Simulation summary

[r2SCAN+rVV10] MeCHO adsorbed on dried amorphous SiO2, with strained, exposed Si and 1.4 free OH per nm², coverage 0.69 per nm², intact (remark: this method missed its lab check; one small patch, and a learned potential made the glass; the surface is metastable, as it has a lower form; at best metastable, as a reacted form is lower in r2SCAN+rVV10): adsorption energy (negative if bound) = -1.25 eV
[DFT-HSE06] hole-induced peroxide defect in amorphous InGaZnO4 (self-trapped holes, net charge +2) (remark: a learned potential made the glass; not checked against measurements, and a related check on crystals missed): standard deviation over sites at the top of the valence band of the transition level (+2/0) = 0.17 eV, standard deviation over sites at the top of the valence band of the transition level above valence band (+2/0) = 0.17 eV
[RPBE ΔSCF on r2SCAN+rVV10 geometries] adsorbate-free W (110) facet, surface W atom (bonded to H and 10 W; level with the adsorbate-free surface's top heavy atom; one of 6 alike) beside reacted GeH4 (split into GeH (on W) and 3 × H (on W)), 0.88 nm⁻² coverage (remark: its lab check passed, but had no case like this; other products may be lower): core-level W 4f7/2 binding energy (from the Fermi level, calibrated to one measured line) = 31.20 eV, core-level W 4f7/2 binding-energy shift (relative to the substrate's own line) = -0.19 eV
[DFT-PBEsol] hexagonal Ru (P63/mmc), Re on Ru's site at the basal ⟨a⟩ edge dislocation, b = 1/3⟨11-20⟩, ξ ∥ ⟨1-100⟩, gliding on (0001), periodic images of the defect 9.3 Å apart along the line (remark: the same calculation in r2SCAN missed its lab check in other metals): binding energy to the dislocation (positive if they attract) = 0.14 eV